Computed values

Task: estimate the r2SCAN+rVV10 result for Au1 Na3 Te2 [R-3c].
Answer: atomic volume 30.4 Å³/atom

Q: What does r2SCAN meta-GGA give for F6 Gd1 Rb2 [P-62m]?
A: The avg. Bader charge (Rb) is 0.91 e, the avg. Bader charge (Gd) is 2.35 e and the avg. Bader charge (F) is -0.70 e.

Task: estimate the HSE06 hybrid DFT result for BaMnBr6 [C2/c].
Answer: calculated minimum vertical gap between the valence and conduction bands 0.88 eV

Q: What does r2SCAN+rVV10 give for Ag1 Bi2 Sr1 [P4/nmm]?
A: The fraction of daylight transmitted by a 10-nm-thick film is 69 %, the hyperbolic window width is 0.00 eV and the mean imaginary part of the interband dielectric function from 800 to 2500 nm is 31.